crystal; symmetry; theory; volume [Å³ per atom]
RbHf6N7; R3m; r²SCAN; 13
Rb2La5In2Te6; P-3m1; r²SCAN+rVV10; 36